Calculated properties

Calculations on oxygen vacancy in amorphous indium–gallium–magnesium oxide (In:Ga:Mg atomic ratio 1:1:1) (electron chemical potential at the CBM, ½O2 as the reservoir) with HSE06 (remark: a learned potential made the glass; not checked against measurements) yield a site-to-site variation (standard deviation) of ΔHf for the defect with charge +2 of 0.60 eV.

Calculations on F_i in a-In-Ga-Zn-O (In:Ga:Zn = 1:1:4) (electron chemical potential at the CBM, ½F2 as the reservoir) with HSE06 (relaxed in HSE06) (remark: a learned potential made the glass; not checked against measurements) yield a site-to-site variation (standard deviation) of ΔHf for the defect with charge -1 of 0.23 eV.

With HSE06 (relaxed in HSE06), we obtain for H interstitial in an amorphous In-Si mixed oxide (In:Si = 5:1 by moles of metal) (electron chemical potential at the CBM, ½H2 as the reservoir) (remark: a learned potential made the glass; not checked against measurements) a site-to-site variation (standard deviation) of ΔHf for the defect with charge +1 of 0.29 eV and a standard deviation σ of the site-resolved formation energies at charge -1 (hydridic H only at charge -1) of 0.23 eV.

With r2SCAN, we obtain for Cl_i in a-In-Ga-Zn-O (In:Ga:Zn = 2:3:1) (electron chemical potential at the CBM, ½Cl2 as the reservoir) (remark: a learned potential made the glass; not checked against measurements) a site-to-site variation (standard deviation) of ΔHf for the defect with charge -1 of 0.57 eV.

Calculations on H_i in a-In-Ga-Zn-O (In:Ga:Zn = 5:1:6) (electron chemical potential at the CBM, ½H2 as the reservoir) with DD-PBE0 (remark: a learned potential made the glass; not checked against measurements) yield a site-to-site variation (standard deviation) of ΔHf for the defect with charge +1 of 0.20 eV.

With HSE06, we obtain for an O vacancy filled by one H in amorphous In-Ga-Sn oxide, In:Ga:Sn atomic ratio 4:1:1 (EF at the CBM, chemical potentials referenced to ½O2 and ½H2) (remark: a learned potential made the glass; not checked against measurements) a site-to-site variation (standard deviation) of ΔHf for the defect with charge +1 of 0.37 eV.

Calculations on fluorine incorporated in place of oxygen in an amorphous In-Zn-O network (In-to-Zn ratio of 1 to 1) (EF at the CBM, chemical potentials referenced to ½F2 and ½O2) with HISS (remark: a learned potential made the glass; not checked against measurements; some sites trap no further electrons) yield a site-to-site variation (standard deviation) of ΔHf for the defect with charge +1 of 0.39 eV.

With r2SCAN, we obtain for missing oxygen atom in amorphous In-Nb oxide with an In-to-Nb atomic ratio of 5:1 (electron chemical potential at the CBM, ½O2 as the reservoir) (remark: a learned potential made the glass; not checked against measurements; single trapped electrons weren't searched, and may be lower in hybrids; some of its traps are shallow in r2SCAN, and may ionise in a larger cell; at some sites another trap is over 1 eV lower) a site-to-site variation (standard deviation) of ΔHf for the defect with charge 0 of 0.59 eV.